DFT results

Q: What does DFT-HSE06 give for orthorhombic Ta4CuAu2 (Cmmm, orthorhombic)?
A: The lowest optical phonon at the zone centre (negative if imaginary) is 54.82 cm⁻¹.

Q: What does DFT-PBEsol give for tetragonal IrAlCu6 (P4/mmm, tetragonal)?
A: The lowest optical phonon at the zone centre (negative if imaginary) is 118.2 cm⁻¹, the resistivity from phonons at 300 K (in the basal plane) is 7.053 μΩ cm, the resistivity from phonons at 300 K (along c) is 8.847 μΩ cm, the electron-phonon coupling constant λ is 0.147 and the electrons' mean free path at 300 K is 20.20 nm.

Q: What does PET-OMAD-S (machine-learned potential) give for V4Mo (R-3m) (at 12 GPa)?
A: The lowest optical phonon at the zone centre (negative if imaginary) is 185.6 cm⁻¹.

Task: estimate the rVV10 result for monoclinic ordered Sr0.5Ca0.5Bi2O4 (Cm, monoclinic) (-1.2% equibiaxial strain in (100)).
Answer: lowest optical phonon at the zone centre (negative if imaginary) 36.31 cm⁻¹